r2SCAN+rVV10//rev-vdW-DF2 predicts that dissociation of adsorbed SiCl2F into SiCl2* and F* on Si-terminated NiSi2(111) (remark: not checked against measurements) has a reaction energy with each species adsorbed separately of 0.28 eV.
DFT-r2SCAN predicts that 3C-SiC (F-43m) with Sn on 6.25% of the Si sites (3.0×10²¹ cm⁻³) (periodic array of neutral dopants, at the undoped r2SCAN lattice, no spin-orbit coupling) (remark: not checked against measurements) has a no. of free carriers per dopant (host conduction or valence band) of 0.00.
ωB97M(2)//PBE0-D3(BJ) predicts that the gas-phase reaction Ga(SiH3)Cl2 → GaCl2 + SiH3 (remark: not checked against measurements) has a bond strength as the dissociation enthalpy at T = 298 K of 290.4 kJ mol⁻¹.
transition-state theory on rev-vdW-DF2//r2SCAN+rVV10 (no better than guessing on published processes) predicts that the initial uptake of tetrakis(dimethylamido)hafnium after the inhibitor trimethylamine (100 Pa; a layer with a one-molecule gap in each cell wherever it stays) on bare W(110) versus amorphous HfO2 with 6.7 OH per nm² (precursor at 10 Pa) (remark: this method missed its lab check on sticking probabilities; first steps on ideal surfaces, not a film's selectivity; one patch of a glass that a learned potential made; this approach missed its lab check on selectivity) has a decadic logarithm of the uptake rate ratio r(W(110))/r(HfO2) at 150 °C of -13.5, a decadic logarithm of the uptake rate ratio r(W(110))/r(HfO2) at 250 °C of -13.0 and a decadic logarithm of the uptake rate ratio r(W(110))/r(HfO2) at 350 °C of -12.4.